Compound & System & Theory & Remark & Result \\
\hline
non-crystalline HfO2 with 6.7 surface OH groups per square nanometer & reaction O-H* + HfI4 → O-HfI3* + HI, cell footprint 1.19 nm², gas pressure set to 10 Pa & transition-state theory on optB88-vdW//r2SCAN+rVV10 & r2SCAN+rVV10 missed its lab check on sticking probabilities; one patch of a glass that a learned potential made; with estimated vibrations & Arrhenius activation energy at 250 °C, relative to the adsorbed state 0.55 eV; log10(k/s⁻¹) from the adsorbed state at 250 °C 7.2; log k_b (base 10, backward reaction, s⁻¹) at 250 °C 9.4; log10 of the reaction probability per surface collision at 250 °C 0.0 \\
non-crystalline SiO2 with 4.1 surface OH groups per square nanometer & reaction [C2H3O2]* + HfCp2Cl2 → Cl* + [C2H3O2]Hf(C5H5)2Cl (HfCp2Cl2 = dichlorobis(cyclopentadienyl)hafnium) at a full inhibitor layer of acetic acid (bound by AcOH + OH* → C2H3O2* + H2O; 3.4 per nm²), cell footprint 1.45 nm², gas pressure set to 10 Pa & transition-state theory on optB88-vdW//r2SCAN+rVV10 & not checked against measurements; a spectator ligand has slipped on or left its metal; from a constrained structure, not a true saddle; one patch of a glass that a learned potential made; the slab has a lower form; with estimated vibrations & Arrhenius activation energy at 250 °C, relative to the adsorbed state 2.12 eV; log10(k/s⁻¹) from the adsorbed state at 250 °C -9.8; log k_b (base 10, backward reaction, s⁻¹) at 250 °C 1.8; log10 of the reaction probability per surface collision at 250 °C -17.3 \\
clean (100) surface of TiN & reaction [C2H3O2]* + TiCl4 → Cl* + [C2H3O2]TiCl3* at a full inhibitor layer of acetic acid (bound by AcOH → C2H3O2* + ½ H2; 5.6 per nm²), cell footprint 1.78 nm², gas pressure set to 10 Pa & transition-state theory on r2SCAN+rVV10 & not checked against measurements; an unconfirmed saddle; the adsorbed precursor is ionized, so this holds only at about one per cell; with estimated vibrations & Arrhenius activation energy at 250 °C, relative to the adsorbed state 0.50 eV; log₁₀ of the Arrhenius prefactor for the surface reaction starting from the adsorbed state, in s⁻¹, at 250 °C 11.1; log10(k/s⁻¹) from the adsorbed state at 250 °C 6.2; log10(r_fwd / s⁻¹) per site at 250 °C, reverse reaction neglected 0.7 \\
clean Ru(0001) & reaction Hf(NEtMe)4 → C12H31HfN4* + H* (by C-H scission; Hf(NEtMe)4 = tetrakis(ethylmethylamido)hafnium) at a full inhibitor layer of butanal (bound by butanal → C4H7O* + ½ H2; 3.8 per nm²), less one molecule per cell,, cell footprint 1.57 nm², gas pressure set to 10 Pa & transition-state theory on optB88-vdW//r2SCAN+rVV10 & not checked against measurements; the inhibitors move aside, over an unknown barrier; with estimated vibrations & Arrhenius activation energy at 250 °C, relative to the adsorbed state 0.59 eV; log10(k/s⁻¹) from the adsorbed state at 250 °C 4.1; log k_b (base 10, backward reaction, s⁻¹) at 250 °C 4.1; log10 of the reaction probability per surface collision at 250 °C -4.3 \\
clean W(110) & reaction [C2H3O2]* + HfCl4 → Cl* + [C2H3O2]HfCl3* at a full inhibitor layer of acetic acid (bound by AcOH → C2H3O2* + ½ H2; 7.4 per nm²), less one molecule per cell,, cell footprint 1.48 nm², gas pressure set to 10 Pa & transition-state theory on rev-vdW-DF2//r2SCAN+rVV10 & not checked against measurements; with estimated vibrations & Arrhenius activation energy at 250 °C, relative to the adsorbed state 1.34 eV; log10(k/s⁻¹) from the adsorbed state at 250 °C -1.7; log k_b (base 10, backward reaction, s⁻¹) at 250 °C 10.2; log10(r_fwd / s⁻¹) per site at 250 °C, reverse reaction neglected -12.0 \\
amorphous Si3N4 with 4.3 NH2 and 4.3 NH per 100 Å² of surface & reaction N-H* + Ru(EtCp)2 → N-Ru(EtCp)* + EtCpH (Ru(EtCp)2 = bis(ethylcyclopentadienyl)ruthenium) at a full inhibitor layer of benzotriazole (bound by benzotriazole + NH2* → C6H4N3* + NH3; 3.4 per nm²), less one molecule per cell,, cell footprint 1.16 nm², gas pressure set to 10 Pa & transition-state theory on ωB97M-V//r2SCAN+rVV10 & not checked against measurements; its edge-sharing tetrahedra may be unusually reactive; one patch of a glass that a learned potential made; the slab has a lower form; with estimated vibrations & Arrhenius activation energy at 250 °C, relative to the adsorbed state 3.24 eV; log10(k/s⁻¹) from the adsorbed state at 250 °C -18.3; log k_b (base 10, backward reaction, s⁻¹) at 250 °C 4.3; activation energy from the local Arrhenius slope for gaseous product desorption at 250 °C 0.73 eV; log10[k_des(product) (s⁻¹)] at 250 °C 11.4; log10 of the reaction probability per surface collision at 250 °C -24.7 \\
non-crystalline Al2O3 with 7.2 surface OH groups per square nanometer & reaction O-H* + MoO2Cl2 → O-MoO2Cl* + HCl at a full inhibitor layer of pyrrole (bound by pyrrole + OH* → C4H4N* + H2O; 2.7 per nm²), cell footprint 1.11 nm², gas pressure set to 10 Pa & transition-state theory on optB88-vdW//r2SCAN+rVV10 & not checked against measurements; one patch of a glass that a learned potential made; the slab has a lower form; with estimated vibrations & Arrhenius activation energy at 400 °C, relative to the adsorbed state 1.20 eV; log10(k/s⁻¹) from the adsorbed state at 400 °C 4.3; log k_b (base 10, backward reaction, s⁻¹) at 400 °C 9.9; log10[k_des(product) (s⁻¹)] at 400 °C 13.1; log10 of the reaction probability per surface collision at 400 °C -4.7 \\
bare Cu(111) & reaction aniline → NHPh* + H* (by N-H scission), 0.88 nm² cell, gas at 10 Pa & transition-state theory on optB88-vdW//r2SCAN+rVV10 & r2SCAN+rVV10 missed its lab check on sticking probabilities & Arrhenius activation energy at 250 °C, relative to the adsorbed state 1.32 eV; log10(k/s⁻¹) from the adsorbed state at 250 °C -0.2; log k_b (base 10, backward reaction, s⁻¹) at 250 °C 5.0; log10 of the reaction probability per surface collision at 250 °C -9.1 \\